[GGA-PBEsol] Al3RhTi2 [Pmm2, orthorhombic]: volume = 15 Å^3/atom